* HgZnSeTe (R3m, #160): r²SCAN formation energy per atom -0.39 eV atom⁻¹